DFT results

With r²SCAN+rVV10, we obtain for the reaction AlCH3(g) + H* → AlH(CH3)* (insertion in a surface bond) at a surface Si atom on H-covered 4H-SiC(11-20) (1.07 nm² cell) (remark: charges from the smooth valence density) a total Bader charge of the atoms that came from the gas, at the transition state of 0.80 e and a total atomic charge from Bader analysis of the atoms that came from the gas, products adsorbed of 1.32 e.
Calculations on the etch step (*N)2SiF2 + HCl(g) → (*N)SiClF2 + *NH (HCl breaking the Si-N back bond; once the site has reacted with 1 HF) on β-Si3N4(10-10) with 4.5 NH2 and 4.5 NH per nm² (1.32 nm² cell) with r²SCAN+rVV10 (remark: the saddle covers only a later part of the step; charges from the smooth valence density) yield a total Bader charge of the gas-derived atoms at the transition state of -0.26 e.
Calculations on the etch step CHF3(g) → CF2 (near the surface, with no covalent bond to it) + F (on 1 Ga) + H (on 1 N) (CHF3 breaking its C-F bond) on (10-10) face of GaN with no preadsorbed species (simulation box with 0.99 nm² in-plane area) with r²SCAN+rVV10 (remark: other bonds change too; charges from the smooth valence density) yield a total Bader charge of the gas-derived atoms at the transition state of -0.16 e.